Computed values

DFT-r2SCAN gives a MoPt2(100) slab (Immm, #71) (5.5 Å slab) a surface energy of 2.22 J/m2.
DFT (LDA) gives a neutral Mn vacancy (next to 2 Ga, 5 Ge and 6 Mn) in Mn4GaGe3 (R3) (32-atom cell) (remark: doubtful: the pseudopotential, basis or grid may have caused an error) a net spin moment of the cell of 29.72 μB and a largest spin moment on one atom of 2.374 μB.
DFT-HSE06 predicts that Cd3SnTe4 (Pm-3m, #221) has a density of states within about 0.4 eV of the Fermi level of 0.149 states/eV per atom.
AM05 predicts that a Mg6AuGa(100) slab (I4/mmm, #139) (4.9 Å slab) has a work function of 3.44 eV.
r2SCAN+D3(BJ) gives a NbVO5(010) slab (P21/m, #11) (3.7 Å slab) an ionization energy of 7.32 eV.
MACE-MPA-0 (machine-learned potential) gives half-Heusler LuPdBi a volume of 24.2 Å³/atom.
HSEsol gives an ordered HgSe0.6Te0.4(010) slab (Imm2, #44) (11.1 Å slab) a calculated smallest direct gap of 0.783 eV.
DFT-HSE06 predicts that Cd_Hg in CuHgF5 (P-1, #2) (on 1 of 4 sublattice sites) has a calculated gap between filled and empty levels of 2.142 eV, a net spin moment of the cell of 0.000 μB and a largest spin moment on one atom of 1.208 μB.
DFT-r2SCAN gives a Hf3NbAl2(10-10) slab (P-3m1, #164) (8.3 Å slab) a work function of 3.84 eV.
DFT (LDA) gives Zn_Al (next to 3 Ni) in CoNiAl6 (P-6m2, #187) (doped with 16.7% zinc) a density of states within about 0.4 eV of the Fermi level of 0.214 states/eV per atom.
EAM (force field) predicts that a Ti2Au(001) slab (I4/mmm, #139) (11.1 Å slab) has a surface energy of 1.41 J/m2.
SevenNet-l3i5 (machine-learned potential) gives the (100) surface of Ag2SiSe3 (Cmc21) (12.0 Å film) a surface energy of 0.06 J/m2.
DFT-PBEsol gives a Pd8SbP2(100) slab (C2/m, #12) (7.1 Å slab) (remark: doubtful: this method may have relaxed the cell to another structure than the given one) a density of states within about 0.2 eV of the Fermi level of 0.511 states/eV per atom.
MACE-MPA-0 (machine-learned potential) gives BaCu2InSe3S (Cm, #8) an energy of formation of -0.73 eV/atom.
DFT-HSE06 gives Hf_Lu in KLi2LuSb2 (P-3m1, #164) (on 1 of 4 sublattice sites) a calculated widest gap near the Fermi level of 0.495 eV, a calculated gap between filled and empty levels of 0.000 eV, a net spin moment of the cell of 1 μB and a largest spin moment on one atom of 0.460 μB.
DFT (LDA) gives bromine at the arsenic position in SC16 gallium arsenide (Pa-3, No. 205) (1 in 16) (remark: doubtful: it includes the strain energy of another functional's geometry) a substitution energy of -0.01 eV.
HSEsol gives Cu_Zn in SrLa3Zn2 (P4/mmm, #123) (on 1 of 8 sublattice sites) (remark: doubtful: the run may have ended in a false, metastable or unconverged electronic or spin state) a spin polarisation near the Fermi level of 9.56 %, a net spin moment of the cell of 4.306 μB and a largest spin moment on one atom of 0.193 μB.
DFT-PBEsol predicts that B_C in CdCN2 (R-3m, #166) (on 1 of 16 sublattice sites) has a substitution energy of 0.26 eV.
DFT-PBEsol gives neutral V_Bi in Ti2MoBi (P4/mmm, #123) (32-atom supercell) a density of states within about 0.4 eV of the Fermi level of 0.734 states/eV per atom.
DFT-PBEsol gives a Rh3Ni(100) slab (I4/mmm, #139) (7.4 Å slab) a calculated band gap of 0.00 eV.
DFT-PBEsol gives a CoAgCu5(11-20) slab (R3m, #160) (5.2 Å slab) a surface energy of 1.72 J/m2.
MS0 predicts that a neutral O vacancy (site 5 of 8) in Mg3In2SnO8 (Cm) (28-atom cell, from the pure elements) (remark: doubtful: it includes the strain energy of another functional's geometry) has a defect formation energy of 4.64 eV.
DFT-PBEsol predicts that neutral V_Ga in UPdGa (P31m, #157) (27-atom supercell) has a density of states within about 0.4 eV of the Fermi level of 1.903 states/eV per atom, a spin polarisation near the Fermi level of 61.02 %, a net spin moment of the cell of 19.43 μB and a largest spin moment on one atom of 1.906 μB.
HISS+SOC predicts that an In2SnTeO8(100) slab (Cmmm, #65) (10.0 Å slab) has an electron affinity of 8.06 eV.
r2SCAN+rVV10 predicts that Ag_Pd in Na2PdH4 (I4/mmm, #139) (on 1 of 4 sublattice sites) has a substitution energy of 2.48 eV.
r2SCAN+rVV10 predicts that Sb_Pb in BaPbHf2O6 (Amm2, #38) (on 1 of 4 sublattice sites) has a net spin moment of the cell of 1 μB and a largest spin moment on one atom of 0.164 μB.
DFT-PBEsol gives La_Ba (site 1 of 2) in six-layer hexagonal BaRuO3 (on 1 of 6 sublattice sites) a substitution energy of -1.33 eV.
mBEEF gives a MnFe3Co(110) slab (Imm2, #44) (7.9 Å slab) a calculated band gap of 0.00 eV.
SevenNet-0 (machine-learned potential) predicts that Al_Si in CdSiAs2 (P-4m2, #115) (on 1 of 8 sublattice sites) has a substitution energy of -0.49 eV.
DFT-PBEsol gives Li2MnSiO4 (Pmn21) a largest spin moment on one atom of 4.083 μB.
PET-OMat-S (machine-learned potential) gives neutral V_Y in YMnGe (Pnma, #62) (24-atom cell, μi = μi(pure element)) a defect formation energy of 3.22 eV.
MS-PBEl gives a Ca2Pd3(100) slab (P4/mbm, #127) (10.5 Å slab) (remark: doubtful: it includes the strain energy of another functional's geometry) a surface energy of 0.92 J/m2.